formula; symmetry; system; functional; cleavage energy [J m-2]
P1 Si1; R-3m; two-dimensional crystal, 2 layers; HSE06+D3; 0.23
ordered In0.75Ga0.25Se; Cm; two-dimensional crystal, 2 layers; rVV10; 0.33